Calculated properties

[r2SCAN+rVV10] a free-standing (111) film of 6 cation layers cut from cubic (fluorite, Fm-3m) CeO2, 1×2 cell, bare, doped with 1 Hf for Ce per 102 Å² cell, dopants in the second cation layer (remark: not checked against measurements): average ECN of Hf = 7.9, avg. bond length (Hf) = 2.234 angstrom, avg. Hf partial charge (Bader) = 2.70 e, average bond vector change in regions remote from the dopants = 0.00 angstrom